Computed values

1. TaCoNiAl [P4mm], on the lattice of TaRuNiAl: PBE density of states N(E) averaged over approximately E$_{F}$ ± 0.2 eV 1.025 states/eV per atom, mean magnitude of the group velocity on the Fermi surface 3.024 10⁵ m/s, spin polarization near the Fermi level 0.18 %, largest single-site spin moment (m$_{max}$) 0.604 μ_B
2. TaSiN2 [P3m1]: LDA density of states N(E) averaged over approximately E$_{F}$ ± 0.2 eV 0.680 states/eV per atom, mean magnitude of the group velocity on the Fermi surface 2.125 10⁵ m/s
3. CoTi2 [Fm-3m]: PBEsol density of states N(E) averaged over approximately E$_{F}$ ± 0.2 eV 0.961 states/eV per atom, mean magnitude of the group velocity on the Fermi surface 2.781 10⁵ m/s
4. CsCl-type TaMo, with the lattice vectors of WMo: MS2 density of states N(E) averaged over approximately E$_{F}$ ± 0.2 eV 0.525 states/eV per atom